First-principles data

## monoclinic Dy4BIBr4 (#12)
r2SCAN+rVV10 results
Dy 5d contribution to N(E_F) in states per eV per Dy atom: 0.84
B 2p contribution to N(E_F) in states per eV per B atom: 0.088
I 5p contribution to N(E_F) in states per eV per I atom: 0.095
Br 4p contribution to N(E_F) in states per eV per Br atom: 0.034

## rhombohedral Sc2CrZrS6 (#146)
r2SCAN results
calculated energy band gap: 0.00 eV

## Li3Ag5F8 (R-3m)
r2SCAN results
electron density-of-states effective mass: 0.60 m0
effective density of states in the conduction band at 300 K: 1.2e+19 cm⁻³
energy separation to the next conduction band: 3.62 eV
hole effective mass m_h*: 1.6 m0
DOS effective mass m*_DOS (holes): 8.6 m0
effective density of states for holes at T = 300 K: 6.4e+20 cm⁻³

## tetragonal ZrRh4Zn2In (#123)
r2SCAN results
ratio of absorption cross-section to particle volume for a small sphere suspended in water at wavelengths of 400 to 700 nm: 12 μm²/μm³
ratio of absorption cross-section to particle volume for a small sphere suspended in water at wavelengths of 700 to 1350 nm: 4.6 μm²/μm³